Computed values

DFT (r2SCAN) run on Zr3MoN4 (Pm-3m) finished: largest atomic moment = 1.10 μB, magnetisation = 0.21 T, size of the spin polarisation at Fermi level = 13 %, lead of parallel spins over the best other order = 35 meV per magnetic atom
DFT (r2SCAN) run on LiTa3O3 (Pm-3m) finished: bulk modulus = 254 GPa
hybrid DFT (HSE06) run on BiMgSbO6 (P312) finished: volume = 12.2 Å³/atom
DFT (r2SCAN) run on Zr2Ta4Al7 (R-3m) finished: density = 8.25 g/cm³, energy above competing phases = 23 meV/atom, cohesive energy = 5.68 eV/atom, states at Fermi level = 0.59 per eV per atom
DFT (r2SCAN) run on K3AuO2 (Ibam) finished: volume = 20.4 Å³/atom
DFT (r2SCAN) run on KMoO3 (Cmcm) finished: density = 4.49 g/cm³, energy above competing phases = 123 meV/atom, cohesive energy = 5.11 eV/atom, states at Fermi level = 0.19 per eV per atom
DFT (r2SCAN) run on Ba3CaAl8O16 (P-31m) finished: volume = 13.6 Å³/atom
evGW0 run on AgMg2AlTe4 (I-42m) finished: calculated band gap = 3.32 eV
r²SCAN+rVV10 run on Cs3Bi2Ta3O12 (C2/m) finished: density = 6.52 g/cm³, energy above competing phases = 62 meV/atom, cohesive energy = 5.78 eV/atom
r²SCAN+rVV10 run on LaBiSe (111) (P4/nmm) finished: ionization energy = 3.68 eV
DFT (r2SCAN) run on Hf29TiO32N18 (Cm) finished: energy of formation = -3.03 eV/atom
hybrid DFT (HSE06) run on CuAu-ordered CuGaS2 (P-4m2) finished: calculated band gap = 1.79 eV; vs expt.: CuGaS2 (chalcopyrite, I-42d): band gap 2.49 eV (direct)
DFT (r2SCAN) run on Ti3Zn2N2 (P-3m1) finished: bulk modulus = 155 GPa
r²SCAN+rVV10 run on RbScTe2 (11-20) (P63/mmc) finished: surface energy = 0.50 J/m2
DFT (r2SCAN) run on Pd10AgAu5In2Sn2 (C2/m) finished: energy of formation = -0.38 eV/atom
r²SCAN+rVV10 run on Rh2Bi (P63/mmc) finished: density = 13.60 g/cm³, energy above competing phases = 173 meV/atom, cohesive energy = 4.69 eV/atom, states at Fermi level = 0.77 per eV per atom
PET-MAD, on a structure that it relaxed and DFT didn't run on W2Ni9Pt (116) (I4/mmm), slab: large finished: adsorption energy of H2O by a learned potential, which relaxed the structure = -0.67 eV, adsorption energy of NH3 by a learned potential, which relaxed the structure = -1.20 eV, adsorption energy of H2O less that of NH3 by a learned potential, which relaxed the structure = 0.52 eV
r²SCAN, for its lowest face run on W17InAs2 (P4/mmm) finished: surface energy = 0.28 J/m², work function = 4.23 eV
hybrid DFT (HSE06) run on SrAgAsO4 (Cmcm) finished: volume = 15.3 Å³/atom
DFT (r2SCAN) run on Zr4SiCN4 (P63mc) finished: volume = 11.8 Å³/atom
r²SCAN0 run on Mg8(IO3)(SO4)7F (Cm) finished: volume = 11.4 Å³/atom
r²SCAN+rVV10 run on AlIrCl6 (Fdd2) finished: energy of formation = -1.32 eV/atom
DFT (r2SCAN) run on Nb2V2N5 (I41/a) finished: energy of formation = -1.15 eV/atom
DFT (r2SCAN) run on Sc3Si2S (Pmma) (remark: the magnetic order is undecided) finished: net moment = 0.07 μB/atom
hybrid DFT (HSE06) run on Tl2WO4 (C2/m) finished: calculated least direct gap = 4.39 eV
hybrid DFT (HSE06) run on BaIn2O4 (Fd-3m) finished: energy of formation = -1.91 eV/atom
rev-vdW-DF2 run on HfNBr (Pmmn) finished: density = 7.10 g/cm³, energy above competing phases = 25 meV/atom
DFT (r2SCAN) run on Ca2CuRuO6 (P21/c) finished: largest atomic moment = 1.34 μB, magnetisation = 0.00 T, size of the spin polarisation at Fermi level = 0.00 %, lead of parallel spins over the best other order = -56 meV per magnetic atom
hybrid DFT (HSE06) run on BiHf3Si3BO16 (P-4m2) finished: calculated band gap with spin-orbit coupling = 2.13 eV
G0W0 with spin-orbit coupling run on Ba2MgZnAs2F2 (P-4m2) finished: calculated band gap = 2.34 eV
DFT (r2SCAN) run on Zr5CN4 (001) (I4/m) finished: surface energy = 1.62 J/m2
r²SCAN+U+rVV10 run on Cu9O10 (C2/m) (remark: the magnetic order is undecided) finished: largest atomic moment = 0.62 μB, magnetisation = 0.00 T, size of the spin polarisation at Fermi level = 0.00 %, lead of parallel spins over the best other order = -30 meV per magnetic atom